Simulation summary

WC run on TiGeSi(010) slab (Fdd2, No. 43), 4.3 Å thick film (remark: doubtful: it includes the strain energy of another functional's geometry) finished: surface energy = 1.73 J/m²
DFT-PBEsol run on intermetallic Fe7CoNi6 (P4/mmm, No. 123), Cu(Ni) (site 2 of 3), 8.33% Cu doping finished: density of states within about 0.4 eV of the Fermi level = 0.947 states/eV per atom